Calculated properties

1. tetragonal ordered Zr0.5Ti0.5Pd (P4/mmm, No. 123), (1 1 0) surface, 10.8 Å film: HSEsol (remark: doubtful: it includes the strain energy of another functional's geometry) surface energy 1.75 J/m²